{"formula": "single Cr atom adsorbed on suspended single-layer black phosphorus", "xc": "rev-vdW-DF2", "remark": "the same atoms are lower as another defect; not checked against measurements", "E^f[D^0] with bcc Cr as the Cr reservoir [eV]": 2.39}